InSb5Te9 [P1], neutral Sb-on-Te antisite (site 5 of 9), 30-atom cell by r2SCAN+D3(BJ) → mean outward shift of the defect site's first shell of neighbours -0.083 Å, largest shift of a host atom 0.120 Å
Na₃BrI₂(110) slab [No. 139], 12.6 Å film by WC (remark: doubtful: it includes the strain energy of another functional's geometry) → surface energy 0.12 J/m2
ZnCoIrZr(110) slab [No. 216], 10.8 Å film by HISS+SOC → calculated band gap 0.00 eV
NiCuSrF₆(100) slab [No. 5], 10.8 Å film by DFT-r2SCAN → net moment 0.33 μB/atom
Ni₄CaO₈ [No. 166], F_O (site 1 of 2), 1 in 16 by DFT-r2SCAN → substitution energy -1.46 eV
Ni₂Ir₈V(100) slab [No. 12], 19.5 Å film by DFT-r2SCAN → surface energy 2.76 J/m2
Ta3Nb5As3P5 [Cm], neutral H interstitial, 32-atom cell, from the pure elements by SevenNet-l3i5 (machine-learned potential) → defect formation energy 0.34 eV
VMo2RuCN [Imm2] by SevenNet-l3i5 (machine-learned potential) → volume 11.9 Å³/atom
IrNb₈(110) slab [No. 139], 6.8 Å film by HSE12s → work function 4.63 eV
ScYAsTe(112̄0) slab [No. 160], 10.0 Å film by HSEsol (remark: doubtful: it includes the strain energy of another functional's geometry) → surface energy 1.11 J/m2
Cd₄MgSe₂Te₃(112̄0) slab [No. 160], 8.9 Å film by HSE03 → calculated smallest direct gap 2.115 eV
theta-TaN [No. 187], Ni_Ta, 1 in 18 by PBEsol+DMFT → largest lasting moment of a d shell in the paramagnet 0.028 μB, largest instantaneous moment of a d shell 0.668 μB
MoWZr₂C₄ [No. 10], W_Mo×, 32-atom cell, from the pure elements by DFT-PBEsol → defect formation energy 0.00 eV
Pt₃ScLa₂Si₄ [No. 115], Sc_Pt× (4-fold site), 30-atom cell, from the pure elements by optB88-vdW (remark: doubtful: it includes the strain energy of another functional's geometry) → defect formation energy 1.77 eV
Sr2ZnGa4Al3 [P-4m2], neutral Al vacancy (5-fold site), 30-atom cell by DFT-HSE06 → density of states within about 0.4 eV of the Fermi level 0.276 states/eV per atom
MoW₄Ta [No. 11], Ti_Ta, 1 in 4 by DFT-PBEsol → density of states within about 0.4 eV of the Fermi level 0.430 states/eV per atom
Sc₄Y₅Mg(110) slab [No. 123], 9.7 Å film by DFT-HSE06 → work function 2.80 eV
GaInCuAgSe₂Te₂ [No. 5] by DFT-HSE06 → calculated band gap 0.99 eV
MnUBa₂O₆ [No. 225] by TM → largest spin moment on one atom 4.068 μB
ordered In₀.₂₅Ga₀.₇₅Se [No. 8], two-dimensional crystal, 2 layers by HSE06+D3 (remark: doubtful) → electron affinity 3.91 eV
Cd₃LiCsO₄ [No. 8], V_Cd× (site 3 of 3), 27-atom cell by DFT-r2SCAN → net spin moment of the cell 2 μB, largest spin moment on one atom 0.301 μB
Al₆ZnAg₃ [No. 164], Ag_Zn×, 40-atom cell by DFT-r2SCAN → mean outward shift of the defect site's first shell of neighbours 0.022 Å, largest shift of a host atom 0.044 Å
NpO2 [Fm-3m], (311) surface, 8.0 Å film by DFT-r2SCAN (remark: doubtful: the cell isn't fully relaxed) → net moment 1.00 μB/atom
GaScO₃ [No. 146], Sn_Sc (site 1 of 2), 1 in 8 by r2SCAN+D3(BJ)-ATM → net spin moment of the cell 1 μB, largest spin moment on one atom 0.181 μB